- α-gallium nitride, nitrogen-site oxygen neighboring a gallium vacancy, charge 0, spin 1, about Cs symmetry, nucleus: Ga with 4 N at 1.93 to 1.94 Å, 1.93 Å from the atom with the most spin, mean of 2 alike: PBEsol on HSE06 geometries (remark: the ground state is unsure; the isotropic part lacks core polarization) isotropic ⁶⁹Ga hyperfine coupling a -39.2 MHz, axial ⁶⁹Ga hyperfine coupling b (A∥ = a + 2b) 1.80 MHz